Calculated properties

Calculations on Cs2Ca2HfNb2O10 [P21/c] with r2SCAN, for its lowest face yield a surface energy of 0.07 J/m² and an ionisation energy of the face of 2.99 eV.
Calculations on Zr3CoSi3 [Cmcm] with r2SCAN meta-GGA yield a mean energy of a set of vacancies of 2.74 eV.
With r2SCAN+rVV10, we obtain for the (110) surface of SrCaI4 [P2/c] a surface energy of 0.23 J/m².
Calculations on Mg4MnTe5 [I-4] with r2SCAN+rVV10 yield a density-of-states mass of the electrons of 0.60 mₑ, a density-of-states mass of the holes of 1.76 mₑ, an electrons' least distance to the next band, among the states near their edge of 0.05 eV, an electron mass in the lightest direction of 1.03 mₑ, an electron mass in the heaviest direction of 1.08 mₑ and a distance from the electrons' edge to the other spin's of 0.36 eV.
Calculations on W17FeSi36 [P4/mmm] with r2SCAN meta-GGA yield a largest atomic moment of 1.97 μB, a magnetisation of 0.00 T, a size of the spin polarisation at Fermi level of 0.00 % and a lead of parallel spins over the best other order of -16 meV per magnetic atom.
With r2SCAN meta-GGA, we obtain for BaIr2O6 [P21/m] (remark: the magnetic order is undecided) a largest atomic moment of 0.32 μB, a magnetisation of 0.00 T and a size of the spin polarisation at Fermi level of 0.00 %.
With r2SCAN meta-GGA, we obtain for FeCoBe4 [F-43m] a bulk modulus of 158 GPa.
Calculations on the (210) surface of HgZnAs2P2 [P21/c] with r2SCAN meta-GGA yield a surface energy of 0.43 J/m².
Calculations on CaAgN [I4/mmm] with r2SCAN meta-GGA yield a net moment of 0.00 μB per atom.
With a search for hops corrected in HSE06 (with a learned potential, which alone relaxed some or all structures), we obtain for LaAc3Fe2Ga2O12 [R32] (ion: O, by: vacancy, directions: 1) (remark: here with no correction for the supercell's size) a migration barrier for O by vacancies along the easiest path, by HSE06 of 0.27 eV.
With r2SCAN meta-GGA, we obtain for Na6Ba3Zr26N39 [P1] a volume of 14.5 Å³ per atom.
Calculations on Ag5CuV2O8 [P1] with r2SCAN meta-GGA yield a bulk modulus of 71 GPa.
With r2SCAN meta-GGA, we obtain for CaYHf3N5 [R3m] a density of 9.62 g/cm³, an energy above competing phases of 39 meV/atom, a cohesive energy of 6.79 eV/atom and a states at Fermi level of 0.20 per eV per atom.
With TASK, we obtain for chalcopyrite BeSiN2 [I-42d] a computed excess of the least direct gap over the band gap in TASK of 0.00 eV.
Calculations on the (0 0 1) ScTi5N3 surface [C2/m] with r2SCAN meta-GGA yield a surface energy of 2.04 J/m².
With r2SCAN meta-GGA, we obtain for GaSiAsSe [R3m] a density of 4.21 g/cm³, an energy above competing phases of 35 meV/atom and a cohesive energy of 3.62 eV/atom.
Calculations on the (1 0 0) FeCo2BeSi2 surface [Cmmm] with r2SCAN meta-GGA yield a work function of 4.92 eV.
Calculations on PdPt5 [C2/m] with r2SCAN meta-GGA (remark: the magnetic order is undecided) yield a largest atomic moment of 0.24 μB, a magnetisation of 0.15 T, a size of the spin polarisation at Fermi level of 17 % and a lead of parallel spins over the best other order of 0.0 meV per magnetic atom.
Calculations on BaSr3In2O6Cl2 [Cmm2] with HSE06 hybrid DFT yield a computed band gap of 3.68 eV.
With r2SCAN+rVV10, we obtain for In2P2O7 [P21/c] a net moment of 0.00 μB per atom.
With r2SCAN+U+rVV10, we obtain for Na3Co7O14 [Cm] a shear modulus of 46 GPa and a Young's modulus of 120 GPa.
Calculations on the (0001) Hf3Al3C5 surface [P63/mmc] (slab: large) with RPBE yield an adsorption energy of H by RPBE of -0.78 eV.
With HSE06+D3, we obtain for wurtzite BeTe a volume of 21.3 Å³ per atom.
With r2SCAN meta-GGA, we obtain for WMn11P23N [P1] a density of 5.16 g/cm³, a cohesive energy of 3.85 eV/atom and a states at Fermi level of 0.186 per eV per atom.